rhombohedral CsLaS2 (cesium lanthanum sulfide) (R-3m), substitutional Hf impurity at the La site (Hf_{La}), 1 in every 7 substituted / PBE (remark: doubtful) / net spin moment of the cell 0.000 μB / largest spin moment on one atom 0.000 μB
orthorhombic ordered InP0.75As0.25 (Amm2), neutral antisite P on the As sublattice (P_{As}), relative to the pure elements, supercell of 32 atoms / PBEsol / formation energy -0.06 eV
orthorhombic Sr2Ca2Bi2O (strontium calcium bismuth oxide) (Imm2), (100) facet, slab thickness = 9.6 Å / HSE06 / theoretical smallest direct gap 0.608 eV
rhombohedral Li2Mg4CoAu intermetallic (R-3m), (11-20) facet, slab thickness = 4.5 Å / PET-MAD-S 1.6 (machine-learned potential) / surface energy 0.89 J/m2
trigonal TiMo3Fe8 intermetallic (P3m1) / LDA / formation energy -0.23 eV/atom
(11-20) rhombohedral PbSnSeTe surface (R3m), slab thickness = 6.6 Å / HSE06@PBE / theoretical smallest direct gap 0.937 eV
(100) epsilon-Ag3Sn surface, slab thickness = 7.2 Å / r2SCAN / work function 4.46 eV
cubic Zr4Co4BiSb3 (zirconium cobalt bismuth antimonide) (P-43m) / rSCAN (remark: doubtful: it includes the strain energy of another functional's geometry) / energy of mixing from ZrCoBi and ZrCoSb in the F-43m structure 2.587 meV/atom
(0001) hexagonal-diamond Ge surface (P63/mmc), 9.9 Å slab, dangling bonds saturated with H / HSE03 / electron affinity 3.74 eV
(111) beta-Co surface, slab thickness = 10.0 Å / WC / net magnetic moment 1.65 μB/atom
InGaS3 (R3c) / SevenNet-l3i5+D3(BJ) (machine-learned potential) / bulk modulus 70 GPa
tetragonal MgY2Sb2 (magnesium yttrium antimonide) (P4/mbm) / PET-MAD-S 1.6 (machine-learned potential) / shear modulus (Hill average) 35.84 GPa / Young's modulus (Hill average) 87.77 GPa / elastic constant C11 79.32 GPa / elastic constant C12 31.37 GPa / elastic constant C13 39.00 GPa / elastic constant C33 108.7 GPa
(11-20) rhombohedral CdZnSeTe surface (R3m), slab thickness = 6.6 Å / r2SCAN / ionization energy 5.72 eV
β-GaS (P63/mmc), ultrathin sheet, 1 layer thick / PBEsol+D3 / electron affinity 3.70 eV
MgAl2Se4 (Fd-3m) / PBEsol+U / hole mass (harmonic mean over directions) 0.618 m_e
monoclinic ordered Hg0.4Zn0.6S (Cm), neutral antisite Hg on the Zn sublattice (Hg_{Zn}) (site 2 of 3), periodic cell with 30 atoms / PBEsol / mean outward shift of the defect site's first shell of neighbours 0.168 Å / largest shift of a host atom 0.174 Å